Compound & Symmetry & Theory & Result \\
\hline
RbBaAg2Te4 & I4mm, no. 107 & r2SCAN+rVV10 & unscreened Drude plasma frequency ħω_p 4.43 eV; smallest principal Drude plasma energy ħω_p 0.10 eV; first (lowest) plasmon energy 2.12 eV; extent of the optically clear region above the plasmon energy 0.19 eV; solar absorptance at zero transmittance 51 %; VLT (10 nm film) 88 % \\
Sc2PdGa & P4/mmm, no. 123 & r2SCAN meta-GGA & mean Bader effective charge QB of Sc 1.53 e; mean Bader effective charge QB of Pd -1.72 e; mean Bader effective charge QB of Ga -1.34 e \\
Tl2Pm2US6 & C2/m & r2SCAN+rVV10 & n-type DOS effective mass 3.9 m_0; NC (300 K) 2e+20 cm^-3; gap to the next-higher conduction band in the same spin channel 0.23 eV; hole mass 23 m_0; hole density-of-states effective mass 12 m_0; valence band effective density of states Nv at room temperature 1.1e+21 cm^-3 \\
Mg3Si9B36C & R3m, no. 160 & r2SCAN meta-GGA & cell volume per atom 9.8 Å³ per atom \\
La2GeS & R-3m, no. 166 & r2SCAN+rVV10 & mean Bader effective charge QB of La 1.61 e; mean Bader effective charge QB of Ge -1.79 e; mean Bader effective charge QB of S -1.43 e \\
Ir3Te2Se4 & C2/m, no. 12 & r2SCAN meta-GGA & Ir 5d partial density of states at the Fermi level per eV per Ir atom 0.27; Te 5s partial density of states at the Fermi level per eV per Te atom 0.022; Te 5p partial density of states at the Fermi level per eV per Te atom 0.10; Se 4p partial density of states at the Fermi level per eV per Se atom 0.25 \\
Th2ScB6C3 & P6/mmm, no. 191 & r2SCAN meta-GGA & electric field gradient Vzz at C 2.10 ×10²¹ V/m²; asymmetry parameter of the electric field gradient at C 0.77 \\
La2Ni2Si & Immm & r2SCAN meta-GGA & La 5d electron count per atom (filled states) 2.3; barycentre of the filled part of the La 5d band referenced to the Fermi energy -2.16 eV; La 4f electron count per atom (filled states) 0.2; barycentre of the filled part of the La 4f band referenced to the Fermi energy -1.56 eV; Ni 3d electron count per atom (filled states) 8.8; barycentre of the filled part of the Ni 3d band referenced to the Fermi energy -1.93 eV \\
Sr3Ag8 & Immm & r2SCAN meta-GGA & interband ε2 at 3 eV 3.7; interband ε2 at 5 eV 3.6 \\
NbZnAl2 & P4/mmm, no. 123 & r2SCAN meta-GGA & ε′(633 nm) -1.7; imaginary part of the dielectric function at 633 nm 13 \\
SrMgIn & C2/m, no. 12 & r2SCAN meta-GGA & Sr 4d partial density of states at the Fermi level per eV per Sr atom 0.62; In 5s partial density of states at the Fermi level per eV per In atom 0.033; In 5p partial density of states at the Fermi level per eV per In atom 0.74 \\
Rb2CaVF6 & Fm-3m, no. 225 & r2SCAN+U shifted to the HSE06 gap & long-wavelength refractive index 1.49; high-frequency dielectric constant ε∞ 2.23; 589 nm refractive index 1.50; constringence 78; E_onset (direct absorption, α = 1/μm) 5.50 eV; calculated optical absorption onset relative to Eg 2.00 eV \\
Ni8SiAs2 & C2/m & r2SCAN meta-GGA & shear modulus 50.8 GPa; Young's modulus E 140 GPa; transverse contraction ratio 0.38; volumetric mass density 8.57 g/cm³; bulk modulus −V(∂P/∂V) 190 GPa; Ranganathan–Ostoja-Starzewski anisotropy index 1.6 \\
K3Cu3Ta2Se8 & C2/c, no. 15 & r2SCAN+rVV10 & minimum Ta–Se interatomic distance 2.39 Å; minimum Cu–Se interatomic distance 2.42 Å; minimum K–Se interatomic distance 3.29 Å \\
AgPS3 & C2/m, no. 12 & r2SCAN meta-GGA & m* of holes at 23° from the normal to (001) 1.1 m_0; mh* (23° from a) 3.1 m_0; b-axis hole effective mass 4.2 m_0 \\
ordered Sr0.75Ca0.25FeO3 & Amm2, no. 38 & r2SCAN+U & plasma energy ħω_p 3.17 eV; RMS Fermi velocity 6.27 ×10⁵ m/s; interconnect figure of merit ρλ 32.2 ×10⁻¹⁶ Ω m²; smallest principal plasma frequency 3.11 eV; highest plasma frequency ωp in any direction 3.26 eV; figure of merit ρλ along the optimal transport axis 30.9 ×10⁻¹⁶ Ω m² \\